Task: estimate the HSE result for tetragonal Ca3HfPd4 (P4/mmm) (remark: doubtful).
Answer: electronic DOS in a window of about ±0.4 eV centered on the Fermi energy 0.413 states/eV per atom

Task: estimate the r²SCAN result for a neutral Cr vacancy in ZrCrB (P4/nmm) (24-atom cell).
Answer: electronic DOS in a window of about ±0.4 eV centered on the Fermi energy 0.758 states/eV per atom

Q: What does LDA give for rhombohedral Mg2YCu2Ge2 (R-3m)?
A: The electronic DOS in a window of about ±0.4 eV centered on the Fermi energy is 0.230 states/eV per atom.

Task: estimate the GGA-PBEsol result for a Cr_Mn center in tetragonal MgMnRh2 (P4/mmm) (substituted fraction x = 1/8).
Answer: electronic DOS in a window of about ±0.4 eV centered on the Fermi energy 0.694 states/eV per atom, degree of spin polarisation around E_F -6.22 %, M_tot per cell 0.956 μB and largest atomic spin magnetic moment 3.526 μB

Task: estimate the HSE result for a v_Hf^0 center (next to 3 C and 3 N) in trigonal Hf2Nb4CN5 (P3m1) (48 atoms per supercell).
Answer: electronic DOS in a window of about ±0.4 eV centered on the Fermi energy 0.235 states/eV per atom

Task: estimate the SG4 result for Zr4Ru5Ga (P4/mmm).
Answer: electronic DOS in a window of about ±0.4 eV centered on the Fermi energy 0.314 states/eV per atom

Task: estimate the r²SCAN result for hexagonal HfCu2Al (P63/mmc).
Answer: electronic DOS in a window of about ±0.4 eV centered on the Fermi energy 0.334 states/eV per atom

Q: What does optB86b-vdW give for Hf5Si3 (P63/mcm)?
A: The electronic DOS in a window of about ±0.4 eV centered on the Fermi energy is 0.494 states/eV per atom.

Q: What does GGA-PBEsol give for a Sb_Bi center in monoclinic Ag2SnBiTe4 (P2/m) (substituted fraction x = 1/4)?
A: The electronic DOS in a window of about ±0.4 eV centered on the Fermi energy is 0.336 states/eV per atom.

Task: estimate the GGA-PBEsol result for a Zr_Hf center (next to 10 Hf and 2 In) in hexagonal Hf5In (P-62m) (substituted fraction x = 1/30).
Answer: electronic DOS in a window of about ±0.4 eV centered on the Fermi energy 0.837 states/eV per atom

Q: What does mBEEF give for Zr12Ni4Si11Ge (P1)?
A: The electronic DOS in a window of about ±0.4 eV centered on the Fermi energy is 0.469 states/eV per atom.

Task: estimate the HISS result for Y2IrPt3Al4 (P-4m2).
Answer: electronic DOS in a window of about ±0.4 eV centered on the Fermi energy 0.422 states/eV per atom

Task: estimate the HSE result for Mg2Si (Pnma).
Answer: electronic DOS in a window of about ±0.4 eV centered on the Fermi energy 0.132 states/eV per atom

Task: estimate the rMS-RPBEl result for Au substituting for Zn (4-fold site) in Ba2AgZn3Sb4 (C222) (1 in 9).
Answer: electronic DOS in a window of about ±0.4 eV centered on the Fermi energy 0.232 states/eV per atom

Task: estimate the GGA-PBEsol result for an In_Al center in tetragonal HfTi2Al4 (I4/mmm) (substituted fraction x = 1/16).
Answer: electronic DOS in a window of about ±0.4 eV centered on the Fermi energy 0.737 states/eV per atom

Q: What does r²SCAN give for W substituting for Ti in ScTiO (P4/nmm) (1 in 8)?
A: The electronic DOS in a window of about ±0.4 eV centered on the Fermi energy is 0.707 states/eV per atom.